DFT results

compound & case & method & remark & result \\
\hline
a-SiO2 (4.1 OH/nm²) & reaction O-H* + SiH2(NHtBu)2 → O-SiH(NHtBu)2* + H2 (first ligand exchange), calculated in a cell of 1.45 square nanometers & rev-vdW-DF2//r2SCAN+rVV10 & r2SCAN+rVV10 missed its lab check on barriers; one patch of a glass that a learned potential made & ΔE‡ relative to the adsorbed reactants 1.72 eV; transition-state energy relative to the separated reactants 0.44 eV; back-reaction barrier from the surface-bound products 2.40 eV; overall ΔE‡ including the desorption step (greatest rise from any state to any that follows it) 1.72 eV \\
clean TiN(100) surface & reaction Ru(tmm)(CO)3 → Ru(tmm)(CO)2* + CO* (Ru(tmm)(CO)3 = tricarbonyl(trimethylenemethane)ruthenium) at a full inhibitor layer of CF3COOH (bound by CF3COOH → C2O2F3* + ½ H2; 5.6 per nm²), less one molecule per cell,, cell footprint 1.78 nm² & r2SCAN+rVV10 & not checked against measurements; from a constrained structure, not a true saddle; its electronic state is in doubt & energy barrier with respect to the adsorbed state 1.00 eV \\